When tricarbonyl(trimethylenemethane)ruthenium adsorbed on a full inhibitor layer of butyltrihydroxysilane (bound by Si(nBu)(OH)3 + H* → SiC4H11O2* + H2O; 2.8 per nm²), less one molecule per cell, on amorphous SiO$_2$ with 4.1 OH/nm² (1.45 nm² cell) is calculated with transition-state theory on optB88-vdW//r2SCAN+rVV10 (remark: not checked against measurements; one patch of a glass that a learned potential made; the slab has a lower form; with estimated vibrations), the k$_B$ T² d ln k$_{des}$/dT for molecular desorption at 250 °C is 0.80 eV, the log10 of the first-order rate constant for molecular desorption in s⁻¹ at 150 °C is 8.0, the log10 of the first-order rate constant for molecular desorption in s⁻¹ at 250 °C is 9.9 and the log10 of the first-order rate constant for molecular desorption in s⁻¹ at 350 °C is 11.1.
When MoCl5 adsorbed on a full inhibitor layer of diethyl disulfide (bound by Et2S2 → 2 C2H5S*; 2.7 per nm²), less one molecule per cell, on bare W(110) surface (1.48 nm² cell) is calculated with transition-state theory on rev-vdW-DF2//r2SCAN+rVV10 (remark: not checked against measurements; the inhibitors move aside, over an unknown barrier; with estimated vibrations), the k$_B$ T² d ln k$_{des}$/dT for molecular desorption at 400 °C is 6.12 eV, the log10 of the first-order rate constant for molecular desorption in s⁻¹ at 250 °C is -40.3, the log10 of the first-order rate constant for molecular desorption in s⁻¹ at 400 °C is -27.2 and the log10 of the first-order rate constant for molecular desorption in s⁻¹ at 550 °C is -18.8.